Formula & Symmetry & System & Functional & Result \\
\hline
In$_8$TiSi$_7$O$_{28}$ & Cm & NSP calculation & B3LYP & mass per unit volume 4.88 g/cm^3 \\
ScInS$_3$ & Cmc2$_1$ & - & rev-vdW-DF2 & mass per unit volume 3.65 g/cm^3; energy above the lowest-energy combination of other phases 49 meV/atom \\
LiScO2 & R-3m & - & r²SCAN & mass per unit volume 3.44 g/cm^3; energy above the lowest-energy combination of other phases 44 meV/atom; cohesive energy (E$_{coh}$) 6.03 eV atom⁻¹ \\
Gd$_2$Ni$_3$ & Cmce & - & r²SCAN & mass per unit volume 9.30 g/cm^3; energy above the lowest-energy combination of other phases 6 meV/atom; cohesive energy (E$_{coh}$) 4.72 eV atom⁻¹; total DOS at the Fermi energy 0.67 per eV per atom \\
ZrNbC$_2$ & R-3m & - & GGA-PBEsol & mass per unit volume 7.33 g/cm^3; total DOS at the Fermi energy 0.31 per eV per atom \\
In$_5$Se$_8$ & F-43m & - & r2SCAN+rVV10 & mass per unit volume 5.77 g/cm^3; energy above the lowest-energy combination of other phases 62 meV/atom; cohesive energy (E$_{coh}$) 3.27 eV atom⁻¹; total DOS at the Fermi energy 0.80 per eV per atom \\
ZrMn6AlSn5 & P-6m2 & - & r²SCAN & mass per unit volume 7.34 g/cm^3; energy above the lowest-energy combination of other phases 21 meV/atom; cohesive energy (E$_{coh}$) 3.63 eV atom⁻¹; total DOS at the Fermi energy 0.56 per eV per atom \\
LaMnAl11 & C2/m & - & r²SCAN & mass per unit volume 3.64 g/cm^3; energy above the lowest-energy combination of other phases 16 meV/atom; cohesive energy (E$_{coh}$) 3.80 eV atom⁻¹; total DOS at the Fermi energy 0.41 per eV per atom \\
SrGeSe2 & P21/c & - & r2SCAN+rVV10 & mass per unit volume 4.82 g/cm^3; energy above the lowest-energy combination of other phases 48 meV/atom; cohesive energy (E$_{coh}$) 4.14 eV atom⁻¹ \\
UCuSb2 & P21/m & - & r2SCAN+rVV10 & mass per unit volume 9.86 g/cm^3; energy above the lowest-energy combination of other phases 1 meV/atom; cohesive energy (E$_{coh}$) 4.38 eV atom⁻¹; total DOS at the Fermi energy 0.44 per eV per atom \\
HfZr3BN3 & Pm-3m & - & r2SCAN+rVV10 & mass per unit volume 8.44 g/cm^3; energy above the lowest-energy combination of other phases 47 meV/atom; cohesive energy (E$_{coh}$) 7.38 eV atom⁻¹; total DOS at the Fermi energy 0.29 per eV per atom \\
Y$_4$HgSe$_2$ & Cmcm & - & r2SCAN+rVV10 & mass per unit volume 6.43 g/cm^3; energy above the lowest-energy combination of other phases 13 meV/atom; cohesive energy (E$_{coh}$) 4.74 eV atom⁻¹; total DOS at the Fermi energy 0.63 per eV per atom \\